First-principles data

AM05 run on Ge3SiTa2 (space group C2, no. 5) finished: average DOS within approximately ±0.2 eV of the Fermi level = 0.303 states/eV per atom
WC run on AlCuV (space group P4/nmm, no. 129), (100) plane strained biaxially by -1.5%, remaining dimensions unchanged finished: average DOS within approximately ±0.2 eV of the Fermi level = 0.550 states/eV per atom
MS0 run on Lu3Ni2Pd (space group P4/mmm, no. 123), under biaxial strain of +2% in the (100) plane finished: average DOS within approximately ±0.2 eV of the Fermi level = 0.631 states/eV per atom
PBEsol run on FeMo4Sc (space group C2/m, no. 12) finished: average DOS within approximately ±0.2 eV of the Fermi level = 0.981 states/eV per atom, spin polarization near the Fermi level = 19.15 %, maximum local spin moment = 1.858 Bohr magnetons
r2SCAN run on LiAg3 (space group Pm-3m) (remark: doubtful) finished: average DOS within approximately ±0.2 eV of the Fermi level = 0.274 states/eV per atom
PBEsol run on Ge3Ni2RhSc3 (space group Amm2, no. 38) finished: average DOS within approximately ±0.2 eV of the Fermi level = 0.496 states/eV per atom
r2SCAN run on C4HfMoNb2 (space group C2/m, no. 12), +0.75% [001] uniaxial strain finished: average DOS within approximately ±0.2 eV of the Fermi level = 0.406 states/eV per atom, energy difference ΔE with respect to the unstrained lattice = 0.713 meV/atom, applied uniaxial stress (σ > 0 for tension) = 2.829 GPa
r2SCAN+rVV10 run on SnW3 (space group Pm-3n, no. 223) finished: average DOS within approximately ±0.2 eV of the Fermi level = 0.504 states/eV per atom
LDA run on BaCdZn2 (space group R3m, no. 160) finished: average DOS within approximately ±0.2 eV of the Fermi level = 0.743 states/eV per atom, avg. Fermi velocity v_F = 4.249 10⁵ m/s
AM05 run on B2 AlRh, (110) plane strained biaxially by +2%, remaining dimensions unchanged finished: average DOS within approximately ±0.2 eV of the Fermi level = 0.343 states/eV per atom, avg. Fermi velocity v_F = 4.942 10⁵ m/s
vdW-DF-C09 run on MoNb7 (space group P4/mmm, no. 123), under biaxial strain of -1.5% in the (110) plane finished: average DOS within approximately ±0.2 eV of the Fermi level = 1.259 states/eV per atom
r2SCAN run on Ge2Si (space group P-62m, no. 189) finished: average DOS within approximately ±0.2 eV of the Fermi level = 0.416 states/eV per atom
LDA run on UZn2Ge2 (space group I4/mmm) finished: average DOS within approximately ±0.2 eV of the Fermi level = 1.293 states/eV per atom, spin polarization near the Fermi level = 68.83 %, maximum local spin moment = 1.922 Bohr magnetons
WC run on Ge2V (space group P6222, no. 180) finished: average DOS within approximately ±0.2 eV of the Fermi level = 0.636 states/eV per atom
r2SCAN run on V6C3B (space group R3) finished: average DOS within approximately ±0.2 eV of the Fermi level = 0.529 states/eV per atom
MS2 run on AgCu2InPd2 (space group P-6m2, no. 187), in the unit cell of Ni2AgCu2In finished: average DOS within approximately ±0.2 eV of the Fermi level = 0.337 states/eV per atom
PBEsol run on AlAuNiPd3 (space group P-6m2, no. 187), in the unit cell of NiAuPd3In finished: average DOS within approximately ±0.2 eV of the Fermi level = 0.534 states/eV per atom
r2SCAN run on SnTi6Zn (space group P4/mmm, no. 123) finished: average DOS within approximately ±0.2 eV of the Fermi level = 1.018 states/eV per atom
r2SCAN run on CuMoNi4 (space group I422, no. 97) finished: average DOS within approximately ±0.2 eV of the Fermi level = 0.942 states/eV per atom
TASK run on Nb4Ti (space group C2/m, no. 12), [100] axis strained by +1.6%, remaining dimensions unchanged finished: average DOS within approximately ±0.2 eV of the Fermi level = 1.218 states/eV per atom
optB88-vdW run on NbHfSTe3 (space group P3m1) finished: average DOS within approximately ±0.2 eV of the Fermi level = 0.708 states/eV per atom
LDA run on PrPtPdIn (space group P63mc) finished: average DOS within approximately ±0.2 eV of the Fermi level = 3.389 states/eV per atom, spin polarization near the Fermi level = 83.30 %, maximum local spin moment = 1.943 Bohr magnetons
AM05 run on Ag5Zn3 (space group P2/m, no. 10) finished: average DOS within approximately ±0.2 eV of the Fermi level = 0.247 states/eV per atom
HSE06 run on AlRh4Sc2Zn (space group R-3m, no. 166), in the unit cell of Sc2Rh4ZnSn finished: average DOS within approximately ±0.2 eV of the Fermi level = 0.258 states/eV per atom
PBEsol run on Al2CCe2Ru2 (space group C2/m, no. 12) (remark: doubtful) finished: average DOS within approximately ±0.2 eV of the Fermi level = 1.779 states/eV per atom
OFR2 run on Au5Bi2CoGa2 (space group P3m1, no. 156) finished: average DOS within approximately ±0.2 eV of the Fermi level = 0.438 states/eV per atom
LDA run on PtCu3Al6 (space group P3m1), +2.4% biaxial strain in the (0001) plane finished: average DOS within approximately ±0.2 eV of the Fermi level = 0.278 states/eV per atom
LDA run on Li7Ni2 (space group P-31m, no. 162) finished: average DOS within approximately ±0.2 eV of the Fermi level = 0.614 states/eV per atom, G_Hill = 10.00 GPa, VRH-averaged elastic modulus E = 27.67 GPa, C11 = 60.23 GPa, C12 = 38.53 GPa, C13 = 19.47 GPa
optB86b-vdW run on MgPRh5 (space group P4/mmm, no. 123) finished: average DOS within approximately ±0.2 eV of the Fermi level = 0.809 states/eV per atom
LDA+SOC run on SrPd3Au2 (space group P6/mmm) finished: average DOS within approximately ±0.2 eV of the Fermi level = 0.627 states/eV per atom
optB88-vdW run on Zr6AlSi (space group P-6m2) finished: average DOS within approximately ±0.2 eV of the Fermi level = 0.668 states/eV per atom
LDA run on GaRu3 (space group Pm-3m, no. 221) finished: average DOS within approximately ±0.2 eV of the Fermi level = 1.409 states/eV per atom, avg. Fermi velocity v_F = 2.873 10⁵ m/s